Computed values

PBEsol run on VTaCdO6 in P-1, #2 finished: formation energy per atom = -2.3 eV/atom
rev-vdW-DF2 run on ordered In0.75Al0.25P in Pm, #6 finished: CBM effective mass = 0.10 m_e
HSEsol run on Ta2ScYO8 in P2, #3 finished: theoretical energy gap = 5.7 eV
SevenNet-l3i5 (machine-learned potential) run on CdPbSeTe in Amm2, #38, at 4 GPa finished: atomic volume = 28 Å3/atom
SevenNet-l3i5 (machine-learned potential) run on alpha-FeBiO3, at 2.5 GPa finished: lowest zone-center optical phonon frequency (negative if imaginary) = 97.10 1/cm
r2SCAN run on NbBa2AlO6 in P4/mmm, #123 finished: atomic volume = 13 Å3/atom
LDA run on CoPt3Si4 in Pm, +4.5% shear strain between [010] and [001] finished: density of states within about 0.2 eV of the Fermi energy = 0.270 states/eV per atom
PBE run on GaInBP3 in Cm, #8 finished: formation energy per atom = -0.1 eV/atom
PBEsol run on CuF2 in P42/mnm finished: crystallographic density Dx = 5.022 g/cm³, mean nearest-neighbour distance = 1.934 angstrom, lattice parameter a = 4.585 angstrom, c-axis lattice parameter = 3.194 angstrom, average Cu-site bond length (6 nearest neighbors) = 2.021 angstrom; vs experiment: CuF2 (P21/c): density = 4.85 g/cm³
PBE run on SmLaCrGa6 in F-43m finished: lattice parameter a = 8.984 angstrom, crystallographic density Dx = 6.958 g/cm³, mean nearest-neighbour distance = 2.680 angstrom
PBE run on ZrHf2S3Se3, two-dimensional structure, +2% uniaxial strain along a shortest lattice vector, other dimensions held finished: conduction band minimum below the vacuum level = 5.1 eV
PET-MAD-S 1.6 (machine-learned potential) run on NbK6PSe8 in R3, #146 finished: Hill shear modulus = 4.89 GPa, polycrystalline Young's modulus (Hill) = 13.38 GPa, elastic stiffness constant C11 = 22.62 GPa, elastic stiffness constant C12 = 17.68 GPa, elastic stiffness constant C13 = 11.18 GPa, elastic stiffness constant C33 = 27.82 GPa
PBE run on Al3As2Sb in P3m1 finished: atomic volume = 26 Å3/atom
PBE run on MoTiSr2O6 in I4/m, #87, -1.5% uniaxial strain along [100] finished: density of states within about 0.2 eV of the Fermi energy = 0.337 states/eV per atom, spin polarization near the Fermi level = 9.82 %, E(ε) − E(0) = 2.107 meV/atom, σ_uniaxial (tensile > 0) = -3.378 GPa
r2SCAN run on MnNi in P4/mmm, #123, +1.5% uniaxial strain along [001] finished: magnetic moment = 0.0 μ_B/atom
MACE-MPA-0 (machine-learned potential) run on TiCaO2S in P4/mmm, #123 finished: elastic stiffness constant C44 = 44.35 GPa, Hill-averaged Poisson ratio = 0.258, longitudinal acoustic velocity (polycrystalline average) = 8.053 km/s, transverse acoustic velocity vT in polycrystalline form = 4.597 km/s, Debye temperature (elastic) = 619.1 K